Calculated properties

formula  space group  case  functional  result
calcium lanthanum palladium germanide CaLaPd₄Ge₄  C2/m  under uniaxial strain of +1.5% in the [010] direction  DFT (PBEsol)  average DOS within approximately ±0.2 eV of the Fermi level 0.533 states/eV per atom; E_strained − E_unstrained 1.347 meV atom⁻¹; stress along the uniaxial loading direction (positive for tension) 1.725 GPa
Li₃Ag intermetallic  P6₃/mmc  -  DFT (PBE)  average DOS within approximately ±0.2 eV of the Fermi level 0.370 states/eV per atom
HfZrW₂Cr₂ intermetallic  Imm2  -  DFT (PBEsol)  average DOS within approximately ±0.2 eV of the Fermi level 0.541 states/eV per atom
GePbCSn  R3m  -  r2SCAN meta-GGA  average DOS within approximately ±0.2 eV of the Fermi level 0.194 states/eV per atom; mean Fermi velocity ⟨vF⟩ 4.831 10⁵ m/s